Calculated properties

CdPt₄PdSb [P4/mmm] was studied in HSE06 hybrid DFT, where its theoretical band gap equals 0.00 eV. Within GGA-PBEsol, HgTa₂O₆ [P4₂/mnm] is found to have a density of 9.530 g/cm³, a mean distance to the nearest neighbour of 2.012 Å, a lattice constant a of 4.907 Å, a lattice constant c of 9.532 Å and a mean distance from the Hg site to its 6 nearest neighbours of 2.361 Å. Zn2InPN4 [I-4] was studied in optB88-vdW, where its formation energy equals -0.57 eV/atom. Within DFT-LDA, quaternary Heusler CrFeCoGe [F-43m] is found to have a Poisson's ratio (Hill average) of 0.387. Mg₃Au₄Ga [P4/mmm] was studied in GGA-PBEsol, where its formation energy equals -0.49 eV/atom. Within EAM (force field), Ni₈AgAu [P2/m] is found to have a volume of 12.4 Å³/atom. Ga2SbPAs2 [P3m1] (on the lattice of Ga2AlPAs2) was studied in HSE06 hybrid DFT, where its theoretical band gap equals 0.00 eV. Within LAK, ZrSn2S4Se2 [Cm] (+0.8% uniaxial strain along [010]) is found to have a hole mass (harmonic mean over directions) of 0.494 m_e. Within DFT-LDA, MgMnCuPt [F-43m] (remark: not the ground state) is found to have a volume of 13.7 Å³/atom. Within r2SCAN meta-GGA, CaTiN₂O₈ [C2/m] is found to have a volume of 10.8 Å³/atom. KNa4Cl5 [Immm] was studied in TASK, where its theoretical band gap equals 8.58 eV. Cr₂PdTe₆ [P-31m] (at a pressure of 2 GPa) was studied in r2SCAN meta-GGA, where its magnetic moment equals 0.58 μB/atom. Within DFT-LDA, high-pressure clinoenstatite (MgSiO₃) (+2% (100) biaxial strain) (remark: doubtful) is found to have a hole mass (harmonic mean over directions) of 2.960 m_e. Within r2SCAN meta-GGA, Ta4CrMo [Amm2] is found to have a theoretical band gap of 0.00 eV. Within HSE12s, NiAs-type ScTe is found to have a density of states within about 0.2 eV of the Fermi level of 0.501 states/eV per atom. Experiment gives unstrained CdTeMoO6 (tetragonal, P-421m) a band gap of 3.59 eV. CdTeMoO₆ [P2₁2₁2] (in the CoTeMoO₆ lattice) was studied in HSE06 hybrid DFT, where its theoretical smallest direct gap equals 4.105 eV. Rb₂KCu₃Sb₂ [R-3m] was studied in vdW-DF3-opt2, where its formation energy equals -0.20 eV/atom. BaSr₂GaO₄F [I4/mcm] was studied in HSE06 hybrid DFT, where its formation energy equals -2.89 eV/atom. Within r²SCAN+SOC, Cd3Sn2Se2Te3 [C2/m] (-0.75% biaxial strain in the (001) plane) is found to have a density of states within about 0.2 eV of the Fermi level of 0.092 states/eV per atom. V₃Ta₅ [P4/mmm] (+1% (001) biaxial strain) was studied in r2SCAN meta-GGA, where its lattice constant a equals 3.219 Å, its lattice constant c equals 12.74 Å, its density equals 13.30 g/cm³, its mean distance to the nearest neighbour equals 2.743 Å, its shortest distance from V to its first shell of neighbours equals 2.735 Å and its longest distance from V to its first shell of neighbours equals 2.759 Å. Within EAM (force field), NiAg4Al5 [P3m1] (-2% biaxial strain in the (0001) plane) (remark: doubtful: it relaxed to a cell whose proportions differ from the given one's by over 8%) is found to have an energy relative to the unstrained cell of 8.534 meV/atom and a mean in-plane stress, positive in tension of -4.382 GPa. Within PBEsol+DMFT, Ti₅Si [P-62m] (at a pressure of 5 GPa) is found to have a largest lasting moment of a d shell in the paramagnet of 0.148 μB, a largest instantaneous moment of a d shell of 1.668 μB and a mass enhancement of the quasiparticles of 1.190. Within HSE06 hybrid DFT, Au6In2Sn [C2/m] is found to have a theoretical band gap of 0.00 eV. Within r2SCAN meta-GGA, Zr6PdSn [P3] is found to have a formation energy of -0.39 eV/atom.